{"formula": "(10-10) Ti2CN surface", "sg": "P-3m1", "case": "thickness t = 10.4 Å", "xc": "optB88-vdW", "electron work function [eV]": 3.34}
{"formula": "phi-AgIn2", "sg": "I4/mcm", "case": "(101) surface, 8.9 Å film", "xc": "WC", "electron work function [eV]": 3.85}
{"formula": "iron dichloride", "sg": "R-3m", "case": "2D slab, 1 monolayer", "xc": "rev-vdW-DF2", "electron work function [eV]": 5.68}
{"formula": "(100) Si3CGe2 surface", "sg": "I-4m2", "case": "thickness t = 5.4 Å", "xc": "DFT-PBEsol", "electron work function [eV]": 4.98}
{"formula": "(001) Co2Cu surface", "sg": "P2/m", "case": "thickness t = 18.2 Å", "xc": "DFT-PBEsol", "electron work function [eV]": 5.02}
{"formula": "ThRu2B2", "sg": "Fddd", "case": "(001) surface, 5.0 Å film", "xc": "DFT-PBEsol", "electron work function [eV]": 3.32}
{"formula": "(100) PtNiGe2 surface", "sg": "Pmn2_1", "case": "thickness t = 3.6 Å", "xc": "DFT-r2SCAN", "electron work function [eV]": 5.07}
{"formula": "(110) B2 SiCo surface", "case": "thickness t = 13.8 Å", "experiment": "SiCo (P213): work function 4.87 eV (polycrystal)", "xc": "DFT-r2SCAN", "remark": "doubtful", "electron work function [eV]": 4.84}
{"formula": "(10-10) NaHg2 surface", "sg": "P6/mmm", "case": "thickness t = 13.4 Å", "xc": "DFT-PBEsol", "electron work function [eV]": 3.86}
{"formula": "zirconium", "case": "(111)-cut slab, ≈10 Å thick, Zr → Ti substitution at the outermost Zr sites", "xc": "DFT-r2SCAN", "electron work function [eV]": 3.81}
{"formula": "(110) strontium boride surface", "sg": "Pm-3m", "case": "thickness t = 14.8 Å", "experiment": "SrB6 (Pm-3m): work function 2.67 eV (thermionic emission)", "xc": "DFT-PBE", "remark": "doubtful: the cell isn't fully relaxed", "electron work function [eV]": 4.79}
{"formula": "TaMoN2", "sg": "P-3m1", "case": "(10-10) surface, 5.0 Å film", "xc": "DFT-PBEsol", "electron work function [eV]": 4.67}
{"formula": "(11-20) CuNiSeTe surface", "sg": "R3m", "case": "thickness t = 5.5 Å", "xc": "DFT-PBEsol", "electron work function [eV]": 4.56}
{"formula": "(001) CsSeO4 surface", "sg": "I4_1/amd", "case": "thickness t = 7.3 Å", "xc": "DFT-r2SCAN", "electron work function [eV]": 7.53}
{"formula": "HfTiSi4", "sg": "Amm2", "case": "(010) surface, 3.6 Å film", "xc": "DFT-PBEsol", "electron work function [eV]": 4.45}
{"formula": "(110) ScTaMnCo surface", "sg": "P4mm", "case": "thickness t = 6.5 Å", "xc": "DFT-r2SCAN", "remark": "doubtful", "electron work function [eV]": 4.24}
{"formula": "(100) Hf3C2N surface", "sg": "C2/m", "case": "thickness t = 6.8 Å", "xc": "DFT-PBE", "electron work function [eV]": 2.82}
{"formula": "(11-20) ScInN2 surface", "sg": "R-3m", "case": "thickness t = 4.9 Å", "xc": "DFT-PBEsol", "electron work function [eV]": 4.19}
{"formula": "HfTe5", "sg": "Cmcm", "case": "sheet, 2 layers", "xc": "r²SCAN+D3(BJ)", "electron work function [eV]": 4.36}
{"formula": "WMoSi4", "case": "(100)-cut slab, ~8 Å thick ({001} of the parent tetragonal lattice), outermost Si replaced by Ge", "xc": "DFT (LDA)", "electron work function [eV]": 4.69}
{"formula": "(11-20) α-nickel sulphide surface", "sg": "P6_3/mmc", "case": "thickness t = 8.5 Å", "xc": "DFT-PBEsol", "electron work function [eV]": 5.07}
{"formula": "Zr2CN", "sg": "R-3m", "case": "(10-10) surface, 3.8 Å film", "xc": "DFT-PBE", "electron work function [eV]": 2.54}
{"formula": "MnP-type NiSi", "sg": "Pnma", "case": "(100) surface, 10.3 Å film", "experiment": "NiSi (Pnma): work function 4.84 eV", "xc": "DFT-r2SCAN", "electron work function [eV]": 4.92}
{"formula": "iron platinum", "case": "(110)-cut slab, ≈8 Å thick, Fe → Mn substitution at the outermost Fe sites", "xc": "vdW-DF-cx", "electron work function [eV]": 4.64}
{"formula": "(100) RuPt surface", "sg": "Pmn2_1", "case": "thickness t = 4.1 Å", "xc": "DFT-r2SCAN", "electron work function [eV]": 5.13}
{"formula": "(110) Ru2Cu3Al5 surface", "sg": "C2/m", "case": "thickness t = 15.9 Å", "xc": "DFT-r2SCAN", "electron work function [eV]": 4.52}
{"formula": "(101) anti-ThCr2Si2-type La2BiO2 surface", "case": "thickness t = 7.7 Å", "xc": "DFT-PBE", "electron work function [eV]": 1.73}
{"formula": "RbFe2As2", "sg": "I4/mmm", "case": "(101) surface, 3.6 Å film", "xc": "DFT-PBEsol", "electron work function [eV]": 4.23}
{"formula": "Fe2AsI", "case": "2D slab", "xc": "DFT-PBE", "remark": "doubtful", "electron work function [eV]": 5.18}
{"formula": "(110) B2 TiFe surface", "case": "thickness t = 8.2 Å", "xc": "DFT-r2SCAN", "remark": "doubtful", "electron work function [eV]": 4.57}
{"formula": "NbMoS4", "sg": "Cm", "case": "2D slab, 1 monolayer", "xc": "DFT (LDA)", "electron work function [eV]": 6.29}
{"formula": "(10-10) Ti3Ta3Ru4Cu2 surface", "sg": "P-3m1", "case": "thickness t = 7.6 Å", "xc": "DFT-r2SCAN", "electron work function [eV]": 3.96}